Calculated properties

At the GGA-PBEsol level, Ti2HfO5 (Cm) (+2.4% biaxial strain in the (001) plane) shows a unit-cell edge length a of 10.04 Å, a unit-cell edge length b of 4.048 Å, a c-axis lattice parameter of 9.373 Å, a ρ_calc of 6.179 g cm⁻³, an average nearest-neighbor distance ⟨d_NN⟩ of 1.996 Å and a distance from oxygen to the closest atom in its first coordination shell of 1.874 Å. According to GGA-PBEsol, TiSiC2 (P63mc) has a unit-cell edge length a of 3.170 Å, a c-axis lattice parameter of 10.65 Å, a ρ_calc of 3.583 g cm⁻³ and an average nearest-neighbor distance ⟨d_NN⟩ of 1.929 Å.